First-principles data

formula	symmetry	case	method	enthalpy of formation [eV per atom]
VSc₂CoN₄	P2₁/c	-	DFT-r2SCAN	-1.34
SrBeC₂O₆	C2	-	DFT-HSE06	-2.15
ScCa₃	P4/mmm	-	DFT-r2SCAN	0.20
GaNiSbS₄	P3m1	-	r2SCAN+rVV10	-0.51
Cs2CuNbS4	Imm2	-	DFT-r2SCAN	-1.30
NdYSc2O6	I-4m2	-	DFT-r2SCAN	-3.66
Nb2Rh2B3	P-3	-	DFT-r2SCAN	-0.56
Bi₂Cd₂Na₃KO	Immm	-	r2SCAN+rVV10	-0.68
RuCu₂O₅	P-1	-	DFT-r2SCAN	-0.81
Fe₂Ac₃Ge₆	P-4m2	-	DFT-r2SCAN	-0.54
Ni3Ga2As	Pnma	-	DFT-PBEsol	-0.38
WPtCl₆	P-3	-	r2SCAN+rVV10	-0.90
Mn2NbSn	Fm-3m	-	DFT-r2SCAN	-0.12
CuYCaO₃	P2₁/m	-	DFT-r2SCAN	-2.79
PtRh₄Co₃	P-6m2	-	DFT-r2SCAN	-0.01
Ag2Mn3(P2O7)2	P-1	-	r2SCAN+U	-2.19
Co₃Mn₂VB₃	Pmma	-	DFT-r2SCAN	-0.41
LaCu₃O₅C	P3m1	-	r2SCAN+rVV10	-1.55
Y₃Ge	Pnma	-	DFT-r2SCAN	-0.59
TiSbS3	Pnma	no spin	optB86b-vdW	-0.90
Zr₁₀Ba₆O₁₁	P4mm	non-spin-polarized	DFT-r2SCAN	-2.31
MoMg₃O₆	P-1	non-spin-polarized	r2SCAN+U	-2.61
Pt₃Se₂	Cmmm	-	r2SCAN+rVV10	-0.22
AlCo₂Mn₅	Pmn2₁	-	DFT-r2SCAN	-0.22
CuRh₂Mo	P4/mmm	-	DFT-r2SCAN	0.00
SnNiY₂Se₆	Pnma	-	DFT-r2SCAN	-1.23
CaTiRhAgBi3	Pmm2	-	DFT-r2SCAN	-0.39
FeZrF7	Cmc21	-	r2SCAN+U+rVV10	-3.42
YMn3Ni2	P6/mmm	-	DFT-r2SCAN	-0.23
AlB	Im-3	-	DFT-r2SCAN	0.31
CuRh₇Mn₈	Pm-3m	-	r2SCAN+rVV10	-0.41
Be₂Ni	P-3m1	-	DFT-r2SCAN	-0.31